{"compound": "interstitial hydrogen near the 4H-SiC(11-20)/SiO2 interface", "system": "distance to interface 1 = 2.2 Å, in a-SiO2, CN(O) = 1 at q = +1, CN(O) = 1 at q = -1", "method": "HISS", "remark": "one site in one model; shallow levels aren't counted; includes a wider rearrangement of the stack; the defect moves or rebonds away from this site; the H stays a proton, with its electrons on the stack's own atoms; its depth differs with its charge", "lowest-formation-energy charge state with the Fermi level at the valence band edge of 4H-SiC [e]": 1, "q(EF = EC), 4H-SiC [e]": -1}